compound, symmetry, functional, d ln M/d ln V, bulk modulus under hydrostatic loading [GPa]
Sr6In2NF, "Fm-3m, no. 225", r²SCAN+rVV10, 0.53, 36.0
Ca6In2N, Fm-3m, r2SCAN meta-GGA, -0.08, 34.7
La3Mg2Al, P4/mmm, r2SCAN meta-GGA, 2.88, 37.2
Hf5Mn4Co intermetallic, "P4/mmm, no. 123", r2SCAN meta-GGA, 1.22, 120
Mn2VSe6, C2/m, r²SCAN+rVV10, 0.25, 30.9
Cr6GaAl, Pm-3, r2SCAN meta-GGA, 0.99, 90.2
V4NiRh4, I4/mmm, r2SCAN meta-GGA, 12.6, 215
ordered W0.8Mo0.2Cr, "P4/mmm, no. 123", r2SCAN meta-GGA, 21.2, 284